1. Ag3Sn (space group P6_3/mmc, No. 194): DFT (r2SCAN) N(E) within ~0.4 eV of E_F 0.253 states/eV per atom
2. ScZr4 (space group C2/m, No. 12), titanium replacing zirconium (Ti_Zr), 1 in 24: hybrid DFT (HSE06) N(E) within ~0.4 eV of E_F 1.112 states/eV per atom
3. YNb2Fe2 (space group I4/mmm, No. 139), neutral iron vacancy defect (Vac_Fe), 25-atom cell: HISS N(E) within ~0.4 eV of E_F 0.605 states/eV per atom, spin polarisation in the vicinity of the Fermi level -7.35 %, M_tot per cell 9.187 μB, maximum site-projected spin moment 3.279 μB
4. VTiTaC3 (space group P3m1, No. 156): hybrid DFT (HSE06) N(E) within ~0.4 eV of E_F 0.259 states/eV per atom
5. CaScAu4Al2 (space group R-3m, No. 166), tin replacing aluminum (Sn_Al), 1 in 8: r2SCAN+D3(BJ) N(E) within ~0.4 eV of E_F 0.369 states/eV per atom
6. ScCo4Al8 (space group Immm, No. 71), cadmium replacing aluminum (Cd_Al) (next to 5 Al, 4 Co and 1 Sc), 1 in 16: r2SCAN+SOC N(E) within ~0.4 eV of E_F 0.659 states/eV per atom
7. BaIrPtGa2 (space group P4/nmm, No. 129), neutral platinum antisite on the iridium site (Pt_Ir), 30-atom cell: MVS N(E) within ~0.4 eV of E_F 0.409 states/eV per atom
8. rhombohedral Al₅Mo (space group R-3c, No. 167), bismuth dopant on an aluminum site (next to 10 Al and 2 Mo), 10% Bi: hybrid DFT (HSE06) N(E) within ~0.4 eV of E_F 0.341 states/eV per atom
9. SnZr2MoS8 (space group C2/m, No. 12), neutral sulfur vacancy defect (Vac_S) (next to 1 Sn and 2 Zr), 24-atom cell: DFT (r2SCAN) N(E) within ~0.4 eV of E_F 0.372 states/eV per atom
10. Ti2PdAl8 (space group P4/mmm): HISS N(E) within ~0.4 eV of E_F 0.346 states/eV per atom
11. MnCo2Ni4Pt (space group Fmm2, No. 42): DFT (PBEsol) N(E) within ~0.4 eV of E_F 1.115 states/eV per atom, spin polarisation in the vicinity of the Fermi level -47.23 %, maximum site-projected spin moment 3.228 μB, alloy formation enthalpy from the Fmm2 parent compounds MnCo2Ni5 and MnCo2Pt5 -10.77 meV/atom
12. AuCu3Al2 (space group C2/c, No. 15), platinum replacing gold (Pt_Au), 1 in 8: r2SCAN+D3(BJ)-ATM N(E) within ~0.4 eV of E_F 0.201 states/eV per atom